{"formula": "Al6C3N2", "sg": "R-3m", "case": "Pt substituting for Al (next to 1 C and 3 N), 1 in 24", "xc": "ωB97X", "remark": "doubtful", "computed widest gap near the Fermi level [eV]": 0.373, "computed gap between filled and empty levels [eV]": 0.000, "net spin moment of the cell [μB]": 0.500, "largest spin moment on one atom [μB]": 0.291}
{"formula": "K1 O4 S1", "sg": "P-1", "case": "O_i⁰, simulation box of 24 atoms", "xc": "RS-DDH", "computed widest gap near the Fermi level [eV]": 8.897, "computed gap between filled and empty levels [eV]": 8.897}